ScPdGe (#189) by DFT (r2SCAN) → bulk resistivity at room temperature 49.4 micro-ohm cm